DFT results

- CsCF5 [Amm2]: hybrid DFT (HSE06) computed direct band gap 6.72 eV, computed band gap in the presence of spin-orbit coupling 6.23 eV
- BaCa14Y [Amm2]: DFT (r2SCAN) Ca–Ca nearest-neighbor distance 3.87 Å, shortest Ca–Y bond length 3.87 Å, shortest Ba–Ca bond length 3.94 Å